GGA-PBEsol run on (0001) face of beta-Si₃N₄ carrying 6.0 NH₂ sites and 6.0 NH sites per nm², band of the antisymmetric deformation of CH3 bonded to O (mixed with the antisymmetric deformation of CH3 bonded to C; 2 modes per cell) at the reacting site after the step N-H* + Hf(MeCp)2Me(OMe) → N-Hf(MeCp)2(OMe)* + CH4, computational cell 1.5 nm² in area (remark: not checked against measurements; the product may have lower forms; rough, from few k-points) finished: IR intensity per cell summed over both in-plane directions = 16 km/mol